Computed values

the reaction RhCp(CO)2* → RhCp(CO)* + CO* on Rh(211) was studied in rev-vdW-DF2 (remark: a lower path, on which other bonds change too, may exist; the barrier may be far too high, as the path may not begin at the reactant's lowest pose; it probably has a faster way to split), where its r(Rh···C) of the scissile bond in the transition structure equals 2.56 Å, its transition-state imaginary-mode wavenumber with immobile slab atoms, sign dropped equals 210 cm-1, its q_Bader(ads) at the TS equals -0.52 e and its change in forward activation energy on including zero-point energy equals 0.00 eV.